DFT results

TlSeO₂F (space group P2₁/m, no. 11) was studied in r2SCAN, where its ⟨dNN⟩ (Tl site, 7-fold coordination) equals 2.941 Å.